First-principles data

Mn on Sn's site in rutile SnO2 in P42/mnm (neutral, 3 unpaired electrons) was studied in HSE06, where its separation between the manganese atom and each of its 4 nearest oxygen atoms equals 1.94 Å, its stretching force constant between manganese and each of its 4 nearest oxygen atoms equals 3.9 eV/Å², its interatomic distance r between Mn and its 5th–6th closest O atoms equals 1.95 Å and its k<sub>stretch</sub>(Mn–O) for the 5th–6th nearest O equals 2.6 eV/Å².